Task: estimate the PBEsol on HSE06 geometries result for the complex formed by an O atom occupying a C lattice site and a Si vacancy defect (OC–VSi) in 3C-SiC (3C phase, defect charge 0, total spin 1, near-C3v symmetry) (remark: such values missed their lab check; not corrected for spin contamination).
Answer: axial ZFS DSS from the spin-spin interaction alone 1796 MHz and magnitude of the spin-spin contribution to the fine-structure parameter E 0.00 MHz